the gas-phase ion-pair formation e⁻ + RhCp(CO)(NCMe) → Rh(CO)(NCMe)⁺ + Cp⁻ + e⁻, NCMe: acetonitrile / PBE0-D3(BJ)//ωB97X-D3(BJ) (remark: not checked against measurements; a ground state's spin is unsure) / thermochemical threshold energy at 0 K 7.86 eV
CCl2I⁻ formation by electron attachment to gas-phase CHCl2I with loss of a neutral hydrogen atom / CCSD(T)//ωB97X-D3(BJ) (remark: not checked against measurements) / thermochemical threshold energy at 0 K 1.69 eV
gas-phase dissociative electron attachment e⁻ + SiBr(NMe2) → Si(NMe2) + Br⁻ / B2GP-PLYP-D3(BJ)//ωB97X-D3(BJ) (remark: not checked against measurements) / thermochemical threshold energy at 0 K 0.54 eV
gas-phase dissociative ionization e⁻ + SiMe3I → SiMe2I⁺ + CH3 + 2 e⁻ / r2SCAN-D4//ωB97X-D3(BJ) (remark: not checked against measurements) / thermochemical threshold energy at 0 K 10.26 eV